First-principles data

a C vacancy with 4 N in place of 4 Si beside it near the interface of SiO2 on the polar faces of 4H-SiC (3.8 Å into the 4H-SiC from interface 1, the Si face, (0001), of 4H-SiC against SiO2) was studied in HISS (remark: one site in one model; includes a wider rearrangement of the stack; the same calculation in HSE06 missed its lab check), where its thermodynamic transition level ε(+4/+3) relative to the 4H-SiC valence band maximum equals 0.20 eV, its thermodynamic transition level ε(+3/+2) relative to the 4H-SiC valence band maximum equals 0.44 eV, its thermodynamic transition level ε(+2/+1) relative to the 4H-SiC valence band maximum equals 1.03 eV, its thermodynamic transition level ε(+1/0) relative to the 4H-SiC valence band maximum equals 2.30 eV and its thermodynamic transition level ε(0/-1) relative to the 4H-SiC valence band maximum equals 3.02 eV.